Simulation summary

orthorhombic PdTa (No. 51) / LDA / volume 15.4 Å³ per atom
tetragonal Al4AsP2Sb (No. 115) / PBEsol / Voigt–Reuss–Hill shear modulus 38.69 GPa / Hill Young's modulus EH 98.67 GPa / elastic modulus C11 133.8 GPa / elastic modulus C12 31.33 GPa / elastic modulus C13 55.32 GPa
Na2Li4PSb (Pmm2) / optPBE-vdW / wavenumber of the lowest-lying optical phonon at the Brillouin zone centre (negative if imaginary) 72.43 cm^-1
hexagonal CuNaS (No. 194) / vdW-DF2 / volume 19.4 Å³ per atom